DFT results

[ωB97M-V/SMD//B3LYP-D4 with no outer waters] [Pt(OH)6]2- in aqueous media, geometry: octahedral, multiplicity: 1: WBO(Pt–OH) = 0.45